Task: estimate the PBE result for FeCrVO7 in Cc.
Answer: net magnetization 0.00 μB per atom

Task: estimate the HSE06 with spin-orbit coupling result for InAlPoTe4 in I-4.
Answer: theoretical bandgap energy 1.54 eV